Calculated properties

1. CaK2I4 (space group C2/m), cell parameters taken from CaTl2I4: HSEsol theoretical bandgap 4.5 eV
2. ZrTaSn2S8 (space group P2/m), biaxial ε∥ = +1.2%, (100) plane: HSE06+D3(BJ) theoretical bandgap 0.0 eV
3. Nb2MoO8 (space group Cmm2), uniaxially strained by -3.6% along [010], zero transverse strain: HSE theoretical bandgap 2.7 eV
4. Zn2CdSe3 (space group Cmc21), cell parameters taken from Zn2CdS3: HSE06@PBE theoretical bandgap 2.6 eV